DFT results

r2SCAN meta-GGA run on LiTi₃O₄ (space group Cmmm, No. 65), P = 20 GPa finished: electronic density of states near the Fermi level (within about 0.2 eV) = 0.381 states/eV per atom
rev-vdW-DF2 run on Ti₂Mo₂CN₃ (space group P3m1, No. 156), -1% uniaxial strain parallel to [0001] (remark: doubtful) finished: electronic density of states near the Fermi level (within about 0.2 eV) = 0.642 states/eV per atom, DOS spin polarization near E_F = -10.21 %, largest single-site spin moment (m_max) = 0.365 Bohr magnetons
DFT-LDA run on rutile WO₂ (space group P4₂/mnm, No. 136) finished: electronic density of states near the Fermi level (within about 0.2 eV) = 0.247 states/eV per atom
DFT (PBEsol) run on W₃Ge₂Si₄ (space group Fmm2, No. 42), uniaxially strained by +2.4% along [010], zero transverse strain finished: electronic density of states near the Fermi level (within about 0.2 eV) = 0.126 states/eV per atom, E_strain = 11.10 meV per atom, uniaxial stress σ (positive in tension) = 10.34 GPa
DFT (PBE) run on HfZr₂Nb₂N₅ (space group I4mm, No. 107), P = 20 GPa finished: electronic density of states near the Fermi level (within about 0.2 eV) = 0.319 states/eV per atom
LAK run on SrLaFeTiO₆ (space group F4̄3m, No. 216), -1.5% uniaxial strain parallel to [111] finished: electronic density of states near the Fermi level (within about 0.2 eV) = 0.535 states/eV per atom, DOS spin polarization near E_F = -35.40 %, largest single-site spin moment (m_max) = 2.281 Bohr magnetons
AM05 run on Mo₂CoNi₂ (space group I4mm, No. 107) finished: electronic density of states near the Fermi level (within about 0.2 eV) = 1.079 states/eV per atom, DOS spin polarization near E_F = -49.58 %, largest single-site spin moment (m_max) = 1.111 Bohr magnetons
r2SCAN+rVV10 run on PbZrNAs (space group P3m1, No. 156), lattice fixed to that of PbVNAs finished: electronic density of states near the Fermi level (within about 0.2 eV) = 0.349 states/eV per atom, avg. Fermi velocity v_F = 8.013 10⁵ m/s